Computed values

At the r2SCAN meta-GGA level, Ni6BaAs2 (P4/mmm, tetragonal) shows a Ni–As nearest-neighbor distance of 2.32 Å, a shortest Ni–Ni bond length of 2.42 Å and a Ba–As nearest-neighbor distance of 3.41 Å.
According to r2SCAN meta-GGA, PdMg11La (C2/m, monoclinic) has a Mg–Pd nearest-neighbor distance of 2.80 Å, a shortest Mg–Mg bond length of 2.84 Å and a La–Mg nearest-neighbor distance of 3.56 Å.
At the r2SCAN meta-GGA level, Mn3SeS3 (I-43m, cubic) shows a Mn–S nearest-neighbor distance of 2.45 Å and a Mn–Se nearest-neighbor distance of 2.50 Å.
According to r2SCAN+rVV10, PuAuCsTe3 (P2_1/m, monoclinic) has an Au–Te nearest-neighbor distance of 2.73 Å, a Pu–Te nearest-neighbor distance of 3.04 Å and a Cs–Te nearest-neighbor distance of 3.80 Å.
At the r2SCAN meta-GGA level, Mg6AuIn2 (P-62m) shows a Mg–Au nearest-neighbor distance of 2.73 Å and a Mg–In nearest-neighbor distance of 3.01 Å.
At the r2SCAN meta-GGA level, YScHf2N4 (Imma) shows a Hf–N nearest-neighbor distance of 2.23 Å, a Sc–N nearest-neighbor distance of 2.33 Å and an Y–N nearest-neighbor distance of 2.37 Å.
According to r2SCAN meta-GGA, Fe3VTi4 (P4/mmm, tetragonal) has a Ti–Fe nearest-neighbor distance of 2.56 Å and a Ti–V nearest-neighbor distance of 2.70 Å.
At the r2SCAN+rVV10 level, ScCsP2SeS6 (C2, monoclinic) shows a P–S nearest-neighbor distance of 2.02 Å, a P–Se nearest-neighbor distance of 2.30 Å, a Sc–S nearest-neighbor distance of 2.57 Å and a Cs–Se nearest-neighbor distance of 3.59 Å.
At the r2SCAN+rVV10 level, YLaAs2 (R-3m, rhombohedral) shows an Y–As nearest-neighbor distance of 2.94 Å and a La–As nearest-neighbor distance of 3.05 Å.
According to r2SCAN meta-GGA, Pd2Ca3Sb3 (Cmcm, orthorhombic) has a Pd–Sb nearest-neighbor distance of 2.66 Å and a Ca–Sb nearest-neighbor distance of 3.23 Å.
At the r2SCAN+rVV10 level, UHgI6 (P-1, triclinic) shows a Hg–I nearest-neighbor distance of 2.70 Å and a U–I nearest-neighbor distance of 2.94 Å.
At the r2SCAN+rVV10 level, ordered LaTe0.2S0.8 (Immm, orthorhombic) shows a La–S nearest-neighbor distance of 2.89 Å and a La–Te nearest-neighbor distance of 3.01 Å.
According to r2SCAN meta-GGA, Sn2Sc2Ba2O (I4/mmm, tetragonal) has a Sc–O nearest-neighbor distance of 2.31 Å, a Ba–O nearest-neighbor distance of 3.05 Å and a Sc–Sn nearest-neighbor distance of 3.08 Å.
At the r2SCAN+rVV10 level, ScLuCs2S4 (P-3m1, trigonal) shows a Sc–S nearest-neighbor distance of 2.64 Å, a Lu–S nearest-neighbor distance of 2.69 Å and a Cs–S nearest-neighbor distance of 3.41 Å.
According to r2SCAN meta-GGA, IrTiSr2O6 (Fm-3m, cubic) has a Ti–O nearest-neighbor distance of 1.94 Å, an Ir–O nearest-neighbor distance of 1.98 Å and a Sr–O nearest-neighbor distance of 2.77 Å.
At the r2SCAN meta-GGA level, InTiSc (Cmcm, orthorhombic) shows a Ti–In nearest-neighbor distance of 2.90 Å and a Sc–In nearest-neighbor distance of 2.99 Å.
According to r2SCAN meta-GGA, Rh6Mn5Si (Immm, orthorhombic) has a Rh–Si nearest-neighbor distance of 2.52 Å and a Mn–Rh nearest-neighbor distance of 2.58 Å.
According to r2SCAN meta-GGA, Co3Zr2Si5 (Ibam, orthorhombic) has a Co–Si nearest-neighbor distance of 2.16 Å and a Zr–Si nearest-neighbor distance of 2.71 Å.
At the r2SCAN meta-GGA level, SnIn2Mg3 (Cmmm, orthorhombic) shows a Mg–Sn nearest-neighbor distance of 3.07 Å and a Mg–In nearest-neighbor distance of 3.11 Å.
At the r2SCAN meta-GGA level, PdMgSi2 (P2_1/m, monoclinic) shows a shortest Si–Si bond length of 2.31 Å, a Pd–Si nearest-neighbor distance of 2.39 Å and a Mg–Pd nearest-neighbor distance of 2.82 Å.
According to r2SCAN meta-GGA, Sn4Ru (I4/mmm, tetragonal) has a Ru–Sn nearest-neighbor distance of 2.73 Å.
According to r2SCAN meta-GGA, GaMg2Li (Fm-3m, cubic) has a Li–Mg nearest-neighbor distance of 2.86 Å and a Mg–Ga nearest-neighbor distance of 2.86 Å.
At the r2SCAN meta-GGA level, Ga9Co2 (P2_1/c, monoclinic) shows a Co–Ga nearest-neighbor distance of 2.34 Å.
According to r2SCAN+rVV10, SnMgPb2S5 (Cmc2_1, orthorhombic) has a Sn–S nearest-neighbor distance of 2.34 Å, a Mg–S nearest-neighbor distance of 2.51 Å and a Pb–S nearest-neighbor distance of 2.76 Å.